Simulation summary

At the r2SCAN ΔSCF on r2SCAN+rVV10 geometries level, a surface Hf atom (bonded to 6 O, and to O of the adsorbate; 1.9 Å below the adsorbate-free surface's top heavy atom; one of 2 alike) beside the adsorbed product of the step Fe(CO)5 → Fe(CO)4* + CO on hydroxylated m-HfO2(-111) with terminal and bridging OH coverages of 2.3 and 2.3 nm⁻² (adsorption density 0.76 nm⁻²) (remark: its lab check passed, but had no case like this; the product may have lower forms; less sure for a transition metal in a compound) shows a Hf 4f7/2 BE shift from the substrate line (initial-state part only) of 0.14 eV.